Simulation summary

DFT (PBEsol) gives alpha-ZnSO4 (uniaxially strained by +0.8% along [010]) a strain energy per atom of 0.075 meV atom⁻¹ and an axial stress under uniaxial loading (tensile positive) of 0.673 GPa. r2SCAN+rVV10 predicts that HfTiSe2Te2 [P3m1] has a mean atomic volume of 26.6 Å³ per atom.